Calculated properties

Compound & Symmetry & System & Method & Solution energy of Hf on the Co site [eV] & Co-site substitutional solution enthalpy of Hf at solute saturation [eV] & Change in supercell volume on replacing one cobalt atom with hafnium [Å^3] \\
\hline
ε-cobalt & P4$_{1}$32 & dilute-limit Hf incorporation & r2SCAN meta-GGA & -0.46 & 0.56 & 10.5 \\